Computed values

polar orthorhombic (Pca21) HfO2 with Sr on 3.12% of the cation sites and compensating vacancies on 1.56% of the O sites, stress-free, one quasi-random Hf31SrO63 cell by DFT-PBEsol -> mean static permittivity (at fixed strain) 22.4, static permittivity along the long axis a (at fixed strain) 20.2, static permittivity along b (at fixed strain) 24.1, static permittivity along the polar axis c (at fixed strain) 23.0
the gas-phase reaction CHCCHCCCHCHO → CHCCHCCCHCO + H by RPBE//PBE0-D3(BJ) (remark: not checked against measurements) -> reaction enthalpy at 298 K 288.3 kJ/mol
aqueous conversion of [Ca(H2O)9]²⁺ (tricapped trigonal prismatic, singlet) to [Ca(H2O)7]²⁺ (pentagonal bipyramidal, singlet), equation balanced using liquid H2O by LC-ωPBE-D3(BJ)/SMD//B3LYP-D4 with no outer waters (remark: not checked against measurements) -> standard Gibbs energy change at 25 °C -25.9 kJ/mol
NiAl(110) (clean surface), Cl atom (bonded to Al, and to Al of the surface) of intact adsorbed AlMe2Cl, adsorbed at a surface density of 1.08 × 10¹⁴ per cm² by RPBE ΔSCF on r2SCAN+rVV10 geometries (remark: not checked against measurements) -> core-level Cl 2p3/2 binding-energy shift (relative to Cl bonded to Al in gaseous AlMe2Cl, after adding the adsorbate-free surface's work function) -1.98 eV
adsorbate-free Pt(111) surface, ordered monolayer of the thiol C6H6S (R-SH → RS* + ½ H2, R = phenyl), molecules packed at 3.75 per nm², 1 to a cell by r2SCAN+rVV10 on rev-vdW-DF2 geometries (remark: not checked against measurements) -> reaction energy per molecule (from the uncoated surface and the gas, negative if favourable) -1.99 eV, work function of the uncoated surface 5.85 eV
amorphous Si3N4 with 4.3 NH2 and 4.3 NH per 100 Å² of surface, reaction Ru(dmbd)(CO)3 → RuC9H10O3(NH2)* (in which the surface's Si-N bond parts, with what it took from the surface in brackets; Ru(dmbd)(CO)3 = tricarbonyl(2,3-dimethylbutadiene)ruthenium), slab cell with a surface area of 1.16 nm² by ωB97M-V//r2SCAN+rVV10 (remark: not checked against measurements; its edge-sharing tetrahedra may be unusually reactive; one patch of a glass that a learned potential made; the slab has a lower form) -> reaction energy (from the separated reactants to the adsorbed products) -0.52 eV
gas-phase pre-insertion complex of MoOCl4 and SiCl2 leading to MoO(SiCl3)Cl3, singlet spin state by PBE0-D3(BJ)//ωB97X-D3(BJ) (remark: not checked against measurements) -> enthalpy at 298 K relative to the separated reactants -41.7 kJ/mol
intermediate in the aqueous cleavage of the Si-Cl bond of Si(OH)3-Cl by acid hydrolysis with H3O⁺, 3 further explicit waters, etchant at 1 mol/L, associative path; at this point: adduct by B3LYP-D4/C-PCM -> Si-Cl distance (bond to the leaving group) 2.308 Å
a-InGaZnO4 with 6.9 OH/nm², etch step *Ga + *OH + HI(g) → *Ga-I + H2O(g) (HI turning OH into H2O, with its I going to Ga), A = 1.16 nm² per surface cell by r2SCAN+rVV10 (remark: not checked against measurements; no saddle was found; one patch of a glass that a learned potential made; the barrier from the intact adsorbed state is unknown; the surface is metastable, as it has a lower form) -> activation barrier (from the start of the path) 0.00 eV, overall barrier (largest rise from any state to a later one, desorption included) 0.71 eV
an N vacancy with added O near the interface of Al2O3 on GaN(0001), 1.5 Å into the GaN from interface 1, the Ga face, (0001), of GaN against Al2O3 by TASK (remark: one site in one model; shallow levels aren't counted) -> stable charge with the Fermi level at the VBM of GaN 1 e, stable charge with the Fermi level at the CBM of GaN -1 e
aqueous-phase reaction of the [B(OH)3-F]⁻ anion with water to break the B-F bond, 3 further explicit waters, in pure water, dissociative path by B3LYP-D4/C-PCM (remark: this method missed its lab check) -> Gibbs energy rise at 25 °C (between the two points that set ωB97M-V's barrier) 32.9 kJ/mol
reaction of Sn(OH)2F–OSn(OH)3 (model compound for SnO2) with HF and the H3O⁺ ion that cleaves the Sn–O linkage in water, explicit solvation by 3 extra waters, 1 molar etchant in preassociated form, bond from metal to entering group formed first by ωB97M-V/C-PCM//B3LYP-D4 (remark: this method missed its lab check; the metal has fewer neighbors than in many solids, so may react far more easily than its film; the metal may hold too few waters; ωB97M-V's barriers on metals are below measured ones; forms with a further bridge, which can be much lower, were left out) -> Gibbs energy barrier at 25 °C (largest rise from the reactants or any minimum reached first) 78.1 kJ/mol, log10 of the Eyring rate per bond in s⁻¹ (25 °C, 1 mol/L of preassociated etchant) -0.9
tetragonal SrTiO3 [I4/mcm], Zn on Ti's site, charge -2, atom: Ti with 6 O at 1.83 to 2.03 Å, 3.9 Å from the defect by HSE06 ΔSCF on r2SCAN geometries (remark: such values missed their lab check, which had only other elements) -> core-level Ti 2p binding-energy shift (relative to the perfect crystal) -0.26 eV
one Sn atom on free-standing pristine monolayer h-BN, at the transition state for passing through by r2SCAN+rVV10 -> distance from the sheet's mid-plane 0.82 Å, Bader charge of Sn 1.22 e, Hirshfeld moment of Sn 0.00 μB, net spin moment 0 μB, shortest Sn-N distance 2.00 Å, shortest Sn-B distance 2.10 Å
W in place of one Al atom 2.3 Å below the Al-terminated θ-CuAl2(001) surface by BEEF-vdW on rescaled rev-vdW-DF2 geometries (remark: the same calculation in rev-vdW-DF2 missed its lab check on pure metals) -> substitution energy (W taken from solid W, Al returned to solid Al) 1.45 eV, segregation energy (from the like site 4.7 Å deep, negative if this site is favored) 0.26 eV
wz-AlN with a cation-site Lu concentration of 33.3%, (0001) film, +3% biaxial strain, one Al32Lu16N48 SQS, single-domain by DFT-PBEsol (remark: not checked against measurements) -> piezoelectric constant e33 3.14 C/m², piezoelectric constant e31 -0.71 C/m², piezoelectric constant e15 -0.12 C/m², piezoelectric constant e31,f of a clamped film -3.02 C/m²